Task: estimate the PET-MAD-S 1.6 (machine-learned potential) result for orthorhombic GaMg2AgSe4 in Pmn21.
Answer: elastic Debye temperature 226.6 K

Task: estimate the SevenNet-0+D3(BJ) (machine-learned potential) result for Sc2GeSiO7 in Cm.
Answer: elastic Debye temperature 561.1 K

Q: What does PBEsol give for TaW6 in C2/m?
A: The elastic Debye temperature is 365.9 K.

Task: estimate the SevenNet-l3i5 (machine-learned potential) result for cubic Cd3ZnO4 in P-43m.
Answer: elastic Debye temperature 257.4 K